TiNbSe4 (C2/m, #12) was studied in DFT-PBEsol, where its density of states within about 0.4 eV of the Fermi level equals 0.473 states/eV per atom. TaNbNi (Fddd) was studied in DFT (r2SCAN), where its density of states within about 0.4 eV of the Fermi level equals 0.994 states/eV per atom. The neutral V_Zr defect in Hf3Zr3NiSb2 (P31m, #157) (cell size N_atoms = 27) was studied in SOGGA, where its density of states within about 0.4 eV of the Fermi level equals 0.867 states/eV per atom. Within MEAM (force field), Fe7Co2 (P-3m1, #164) is found to have an elastic constant C44 of 69.72 GPa, a Poisson's ratio (Hill average) of 0.316, a longitudinal speed of sound in a polycrystal of 6.116 km/s, a transverse speed of sound in a polycrystal of 3.174 km/s and an elastic Debye temperature of 466.7 K. Within BLYP, tetragonal pentatantalum trisilicide is found to have a density of states within about 0.4 eV of the Fermi level of 0.382 states/eV per atom. TaNbRu3 (Cmcm, #63) was studied in DFT (LDA) (remark: doubtful: it includes the strain energy of another functional's geometry), where its formation energy equals -0.09 eV per atom. ZrAu2Ga (110) (Fm-3m, #225) (4.6 Å thick) was studied in DFT-PBEsol, where its density of states within about 0.2 eV of the Fermi level equals 0.792 states/eV per atom. Pt3Cu7 (C2/m, #12) was studied in DFT-PBEsol, where its computed band gap equals 0.00 eV. Within r2SCAN+SOC, BaAuSn (11-20) (P63/mmc, #194) (9.4 Å thick) is found to have a work function of 3.51 eV. Within DFT (r2SCAN), the neutral V_Ge defect (site 6 of 6) in Ge6SiC (P1, #1) (relative to the pure elements, supercell of 32 atoms) (remark: doubtful: it includes the strain energy of another functional's geometry) is found to have a formation energy of 1.46 eV. Within r2SCAN+SOC, Pb substituting for Mg (14-fold site) in Ba4Mg3Ag (P4/mmm) (1 in 12) is found to have a density of states within about 0.4 eV of the Fermi level of 0.871 states/eV per atom. The neutral Tc_Li defect in LiCa2TcH6 (Fm-3m, #225) (relative to the pure elements, supercell of 40 atoms) was studied in SevenNet-l3i5+D3(BJ) (machine-learned potential), where its formation energy equals 3.15 eV. Within hybrid DFT (HSE06), Sr2CaIr (010) (Pnma, #62) (14.5 Å thick) is found to have a computed band gap of 0.00 eV. Within DFT-PBEsol, the (100) surface of WCo3 (Pmmn) (8.1 Å film) is found to have a computed band gap of 0.00 eV. Ag substituting for Zn in La3Zn2Ga (P4/mmm) (1 in 8) was studied in DFT (r2SCAN), where its lattice constant a equals 3.746 Å, its lattice constant c equals 11.40 Å, its mean distance from the doped site to its 8 nearest neighbours equals 3.316 Å and its change in volume per atom equals 0.431 %. Within DFT (r2SCAN), Ti3Au5 (110) (P4/mmm, #123) (12.0 Å thick) is found to have a work function of 4.58 eV. Within DFT-PBEsol, K3Ag3As2 (R-3m) is found to have a formation energy of -0.33 eV per atom. The Ga_In defect in Th2Pd2In (P4/mbm, #127) (on 1 of 6 sublattice sites) was studied in DFT-PBEsol, where its density of states within about 0.4 eV of the Fermi level equals 0.705 states/eV per atom. Pd4Te (001) (P-421c, #114) (5.7 Å thick) was studied in DFT-PBEsol, where its computed band gap equals 0.00 eV. manganese tetraboride (010) (Pnnm, #58) (10.7 Å thick) was studied in hybrid DFT (HSE06) (remark: doubtful), where its density of states within about 0.2 eV of the Fermi level equals 0.103 states/eV per atom and its spin polarisation near the Fermi level equals -12.56 %. Within WC, the neutral V_La defect in BaLa2O4 (Cmcm, #63) (relative to the pure elements, supercell of 28 atoms) (remark: doubtful: it includes the strain energy of another functional's geometry) is found to have a formation energy of 11.71 eV. RhNbSe2Te2 (Pm) was studied in r2SCAN+D3(BJ), where its formation energy equals -0.62 eV per atom. Ge substituting for P (site 1 of 2) in In6P2As3Sb (C2) (1 in 6) was studied in DFT (r2SCAN), where its substitution energy equals 1.32 eV. RhCo3 (311) (Pm-3m, #221) (6.5 Å thick) was studied in DFT-PBEsol, where its work function equals 4.69 eV. Sc4AuGa3 (110) (P4/mmm, #123) (11.8 Å thick) was studied in SOGGA, where its work function equals 3.93 eV. Within DFT-PBEsol, the neutral Vac_V defect (site 1 of 5) in V14MoIr (P4/mmm, #123) (cell size N_atoms = 32) is found to have a density of states within about 0.4 eV of the Fermi level of 1.288 states/eV per atom. Within MACE-MPA-0 (machine-learned potential), Mg2GaAl2InO8 (Cm, #8) is found to have a transverse speed of sound in a polycrystal of 4.184 km/s and an elastic Debye temperature of 629.3 K. The neutral Se_S defect in Zn4SSe3 (I-42m, #121) (relative to the pure elements, supercell of 32 atoms) was studied in DFT (r2SCAN), where its formation energy equals 0.27 eV. CaRuNiGa2 (100) (I-4m2, #119) (8.3 Å thick) was studied in MACE-MPA-0 (machine-learned potential), where its surface energy equals 1.19 J/m². Within DFT-PBEsol, Sn substituting for P in BaSiP2O8 (C2/m) (1 in 8) (remark: doubtful: the cell isn't fully relaxed) is found to have a net spin moment of the cell of 0.997 μB and a largest spin moment on one atom of 0.231 μB. Rh3CuZn2 (010) (Cmmm, #65) (18.9 Å thick) was studied in hybrid DFT (HSE06), where its density of states within about 0.2 eV of the Fermi level equals 0.492 states/eV per atom. The neutral V_Mg defect in Mg2Pt3Si (R-3m, #166) (cell size N_atoms = 24) was studied in DFT-PBEsol, where its density of states within about 0.4 eV of the Fermi level equals 0.277 states/eV per atom.